Calculated properties

crystal & system & functional & remark & -1/-2 trap level above the valence band edge of amorphous Si$_3$N$_4$ [eV] \\
\hline
N vacancy near the SiO$_2$/Si$_3$N$_4$ interface & interface 2, depth 5.0 Å into a-Si$_3$N$_4$, 3 silicon neighbors & HISS & one site in one model; the glass itself may hold the carrier; not converged with the cell's size; the same calculation in HSE06 missed its lab check & 4.93 \\